Crystal & Space group & System & Theory & Single-crystal elastic constant C44 [GPa] & ν$_{VRH}$ & Polycrystalline P-wave velocity [km/s] & Transverse acoustic velocity v$_T$ in polycrystalline form [km/s] & θ$_D$ from the mean sound velocity [K] \\
\hline
HfSnGe2O8 & I-4 & - & SevenNet-l3i5 (machine-learned potential) & 43.11 & 0.351 & 6.151 & 2.944 & 447.3 \\
W$_2$VCN$_2$ & P3m1, no. 156 & - & PET-OMat-S (machine-learned potential) & 163.8 & 0.254 & 6.918 & 3.974 & 610.7 \\
Ni$_3$Co$_3$Fe$_2$ & P4mm, no. 99 & - & MACE-MPA-0 (machine-learned potential) & 119.0 & 0.304 & 5.770 & 3.064 & 455.0 \\
ScCu & Pm-3m & on the lattice of ScAg & PBEsol & 31.92 & 0.239 & 4.311 & 2.523 & 310.3 \\